When Rb2PuI4Br2 in C2/m is calculated with r2SCAN+rVV10 shifted to the HSE06 gap, the computed onset above band gap is 0.23 eV, the onset of direct absorption at 10 per μm is 2.36 eV, the direct absorption at 589 nm is 6.7 per μm and the efficiency of an ideal solar cell 0.5 μm thick by direct absorption is 23.3 %.

We ran r2SCAN+rVV10 shifted to the HSE06 gap on CmPSe4 in P-1, no. 2 and found that its computed onset above band gap is 0.42 eV, its onset of direct absorption at 10 per μm is 3.02 eV, its direct absorption at 589 nm is 0.32 per μm and its efficiency of an ideal solar cell 0.5 μm thick by direct absorption is 14.4 %.

When tin niobium fluoride (SnNbF6) in C2/m, no. 12 is calculated with r2SCAN shifted to the HSE06 gap, the computed onset above band gap is 0.16 eV, the onset of direct absorption at 10 per μm is 6.50 eV, the direct absorption at 589 nm is 0.00 per μm and the efficiency of an ideal solar cell 0.5 μm thick by direct absorption is 5.7 %.

When Rb2Ni3S4 in P63/mmc is calculated with r2SCAN shifted to the HSE06 gap, the computed onset above band gap is 0.37 eV, the onset of direct absorption at 10 per μm is 2.93 eV, the direct absorption at 589 nm is 0.00 per μm and the efficiency of an ideal solar cell 0.5 μm thick by direct absorption is 8.1 %.

We ran r2SCAN shifted to the HSE06 gap+SOC on barium ytterbium iodide (BaYbI4) in P2/m, no. 10 and found that its computed onset above band gap is 0.00 eV, its onset of direct absorption at 10 per μm is 6.37 eV, its direct absorption at 589 nm is 0.00 per μm and its efficiency of an ideal solar cell 0.5 μm thick by direct absorption is 16.1 %.

When Hg3Sb2Br2 in P-1 is calculated with r2SCAN+rVV10 shifted to the HSE06 gap, the computed onset above band gap is 0.84 eV, the onset of direct absorption at 10 per μm is 1.44 eV, the direct absorption at 589 nm is 36 per μm and the efficiency of an ideal solar cell 0.5 μm thick by direct absorption is 5.2 %.

When zinc gold gallium telluride (Zn2AuGaTe4) in I-42m, no. 121 is calculated with r2SCAN+rVV10 shifted to the HSE06 gap, the computed onset above band gap is 0.04 eV, the onset of direct absorption at 10 per μm is 2.35 eV, the direct absorption at 589 nm is 6.1 per μm and the efficiency of an ideal solar cell 0.5 μm thick by direct absorption is 31.4 %.

We ran r2SCAN+rVV10 shifted to the HSE06 gap on lanthanum actinium arsenide (LaAcAs2) in R-3m, no. 166 and found that its computed onset above band gap is 0.38 eV, its onset of direct absorption at 10 per μm is 0.87 eV, its direct absorption at 589 nm is 26 per μm and its efficiency of an ideal solar cell 0.5 μm thick by direct absorption is 1.4 %.

We ran r2SCAN shifted to the HSE06 gap on LaSi2P6 in Cmc21, no. 36 and found that its computed onset above band gap is 0.10 eV, its onset of direct absorption at 10 per μm is 2.44 eV, its direct absorption at 589 nm is 3.9 per μm and its efficiency of an ideal solar cell 0.5 μm thick by direct absorption is 26.1 %.

When thallium lead osmium oxide (Tl2PbOsO6) in R-3, no. 148 is calculated with r2SCAN shifted to the HSE06 gap+SOC, the computed onset above band gap is 0.37 eV, the onset of direct absorption at 10 per μm is 1.18 eV, the direct absorption at 589 nm is 53 per μm and the efficiency of an ideal solar cell 0.5 μm thick by direct absorption is 9.8 %.

When Sr2CaCu2O4Cl2 in I4/mmm, no. 139 is calculated with r2SCAN shifted to the HSE06 gap, the computed onset above band gap is 0.93 eV, the onset of direct absorption at 10 per μm is 3.47 eV, the direct absorption at 589 nm is 0.00 per μm and the efficiency of an ideal solar cell 0.5 μm thick by direct absorption is 1.0 %.

When EuMg2Bi2 intermetallic in P-3m1, no. 164 is calculated with r2SCAN+rVV10 shifted to the HSE06 gap, the computed onset above band gap is 0.06 eV, the onset of direct absorption at 10 per μm is 1.78 eV, the direct absorption at 589 nm is 8.9 per μm and the efficiency of an ideal solar cell 0.5 μm thick by direct absorption is 29.4 %.

We ran r2SCAN shifted to the HSE06 gap on BaCeCrN4 in P21/m and found that its computed onset above band gap is 0.06 eV, its onset of direct absorption at 10 per μm is 2.45 eV, its direct absorption at 589 nm is 0.00 per μm and its efficiency of an ideal solar cell 0.5 μm thick by direct absorption is 14.5 %.

When rubidium nickel ruthenium bromide (RbNiRuBr6) in P312, no. 149 is calculated with r2SCAN+U+rVV10 shifted to the HSE06 gap, the computed onset above band gap is 0.10 eV, the onset of direct absorption at 10 per μm is 3.25 eV, the direct absorption at 589 nm is 2.1 per μm and the efficiency of an ideal solar cell 0.5 μm thick by direct absorption is 14.6 %.

When Ag6AtCl5 in C2/m is calculated with r2SCAN shifted to the HSE06 gap, the computed onset above band gap is 1.33 eV, the onset of direct absorption at 10 per μm is 4.05 eV, the direct absorption at 589 nm is 0.20 per μm and the efficiency of an ideal solar cell 0.5 μm thick by direct absorption is 7.6 %.

When TaV2MoO6 in R3 is calculated with r2SCAN+U shifted to the HSE06 gap, the computed onset above band gap is 0.03 eV, the onset of direct absorption at 10 per μm is 2.46 eV, the direct absorption at 589 nm is 0.00 per μm and the efficiency of an ideal solar cell 0.5 μm thick by direct absorption is 17.7 %.

When Nb2Ir2GeSi in Pm, no. 6 is calculated with r2SCAN shifted to the HSE06 gap, the computed onset above band gap is 0.65 eV, the onset of direct absorption at 10 per μm is 2.22 eV, the direct absorption at 589 nm is 7.2 per μm and the efficiency of an ideal solar cell 0.5 μm thick by direct absorption is 15.2 %.

We ran r2SCAN shifted to the HSE06 gap on aluminum carbide (Al2C) in P63/mmc, no. 194 and found that its computed onset above band gap is 0.78 eV, its onset of direct absorption at 10 per μm is 1.78 eV, its direct absorption at 589 nm is 12 per μm and its efficiency of an ideal solar cell 0.5 μm thick by direct absorption is 5.2 %.

We ran r2SCAN+rVV10 shifted to the HSE06 gap on Ba3PbTe4 in Pmmm and found that its computed onset above band gap is 0.03 eV, its onset of direct absorption at 10 per μm is 2.26 eV, its direct absorption at 589 nm is 0.00 per μm and its efficiency of an ideal solar cell 0.5 μm thick by direct absorption is 18.2 %.

We ran r2SCAN+rVV10 shifted to the HSE06 gap on cesium gold selenide (CsAuSe2) in Cmcm, no. 63 and found that its computed onset above band gap is 0.56 eV, its onset of direct absorption at 10 per μm is 2.79 eV, its direct absorption at 589 nm is 0.50 per μm and its efficiency of an ideal solar cell 0.5 μm thick by direct absorption is 14.6 %.

We ran r2SCAN shifted to the HSE06 gap on platinum rhodium fluoride (PtRhF6) in C2, no. 5 and found that its computed onset above band gap is 0.22 eV, its onset of direct absorption at 10 per μm is 2.58 eV, its direct absorption at 589 nm is 0.00 per μm and its efficiency of an ideal solar cell 0.5 μm thick by direct absorption is 12.7 %.

When rhombohedral B4C in R-3m, no. 166 is calculated with r2SCAN shifted to the HSE06 gap, the computed onset above band gap is 0.21 eV, the onset of direct absorption at 10 per μm is 3.46 eV, the direct absorption at 589 nm is 0.00 per μm and the efficiency of an ideal solar cell 0.5 μm thick by direct absorption is 8.0 %.

We ran r2SCAN+U shifted to the HSE06 gap on AgCoTeO6 in Cc, no. 9 and found that its computed onset above band gap is 0.06 eV, its onset of direct absorption at 10 per μm is 1.84 eV, its direct absorption at 589 nm is 47 per μm and its efficiency of an ideal solar cell 0.5 μm thick by direct absorption is 26.9 %.

When Ba2CaYCo8O14 in P1, no. 1 is calculated with r2SCAN+U shifted to the HSE06 gap, the computed onset above band gap is 0.11 eV, the onset of direct absorption at 10 per μm is 3.21 eV, the direct absorption at 589 nm is 0.94 per μm and the efficiency of an ideal solar cell 0.5 μm thick by direct absorption is 18.5 %.